Computed values

trigonal Te / r²SCAN+D3(BJ) / lowest optical phonon at the zone centre (negative if imaginary): 88.13 cm⁻¹
tetragonal ZrHfPb$_2$O$_6$ (I4/m) / SevenNet-l3i5 (machine-learned potential) / lowest optical phonon at the zone centre (negative if imaginary): -86.03 cm⁻¹
monoclinic TlNaSb$_2$Se$_4$ (C2/m), +1% uniaxial strain along [001] / SevenNet-0 (machine-learned potential) / lowest optical phonon at the zone centre (negative if imaginary): 30.09 cm⁻¹
BiYO2Te (I4mm), +2.4% uniaxial strain along [100], other dimensions held / PBE+D3(BJ) / lowest optical phonon at the zone centre (negative if imaginary): 48.40 cm⁻¹
akimotoite (MgSiO3) (R-3) / DFT-r2SCAN / lowest optical phonon at the zone centre (negative if imaginary): 289.4 cm⁻¹
4H-Ge, +1.5% biaxial strain in the (0001) plane / GFN1-xTB (tight binding) / lowest optical phonon at the zone centre (negative if imaginary): 41.36 cm⁻¹
grattarolaite (Fe3PO7) (R3m), -2.25% biaxial strain in the (0001) plane / DFT-r2SCAN (remark: not the ground state) / lowest optical phonon at the zone centre (negative if imaginary): -34.63 cm⁻¹
C15 Al$_2$Y / DFT-PBEsol / lowest optical phonon at the zone centre (negative if imaginary): 159.8 cm⁻¹
α-quartz SiO$_2$, at 10 GPa / non-SCC DFTB (tight binding) / lowest optical phonon at the zone centre (negative if imaginary): 140.6 cm⁻¹
In2GaAlO6 (P-6m2), +3.6% biaxial strain in the (0001) plane, other dimensions held / DFT-PBEsol / lowest optical phonon at the zone centre (negative if imaginary): 84.30 cm⁻¹ / mean electronic relative permittivity: 4.557 / long-wavelength refractive index (mean over directions): 2.135
wurtzite MgS (P63mc) / optB88-vdW / lowest optical phonon at the zone centre (negative if imaginary): 94.72 cm⁻¹
trigonal ordered ZnS$_{0.5}$Se$_{0.5}$ (P3m1), +0.75% uniaxial strain along [11-20] / DFT-PBE / lowest optical phonon at the zone centre (negative if imaginary): 60.02 cm⁻¹